DFT results

| formula | space group | case | method | lowest optical phonon at the zone centre (negative if imaginary) [cm⁻¹] |
|---|---|---|---|---|
| beta-PbO₂ | P4₂/mnm | -2.4% biaxial strain parallel to (100) | LDA | 86.79 |